Simulation summary

Task: estimate the HSE06 result for La4PTe2Se [P2/m].
Answer: theoretical band gap E_g 0.0 eV